Nb4NiGa [P4/mcc] by r²SCAN -> formation energy -0.2 eV atom⁻¹
ErMnO3 [Pnma] by r2SCAN+U -> shear elastic modulus 80 GPa, modulus of elasticity 209 GPa
tetragonal Sr8Fe8O23 by r2SCAN+U (remark: the magnetic order is undecided) -> largest local moment 3.71 μB, saturation magnetization 0.66 T, magnitude of the spin polarisation P at the Fermi energy 100 %
Mn4Co11Ge5 [R-3m] by r²SCAN -> density ρ 8.87 g/cm³, ΔE vs. competing phases 3 meV atom⁻¹, E_coh 4.44 eV atom⁻¹, DOS at the Fermi level 0.37 per eV per atom
half-Heusler MgNiBi [F-43m] by r²SCAN (remark: +1.05 eV on another face) -> difference in adsorption energies (H minus S) at the r²SCAN level 1.68 eV
Sc5Rh2In4 [Pbam] by r²SCAN -> shear elastic modulus 48 GPa, modulus of elasticity 123 GPa
La6Mg6Pd6H [P-6], no spin by r²SCAN -> density ρ 6.15 g/cm³, E_coh 3.84 eV atom⁻¹, DOS at the Fermi level 0.718 per eV per atom
LuZr2N3 [P-3m1] by r²SCAN -> density ρ 8.93 g/cm³, ΔE vs. competing phases 4 meV atom⁻¹, E_coh 7.01 eV atom⁻¹, DOS at the Fermi level 0.25 per eV per atom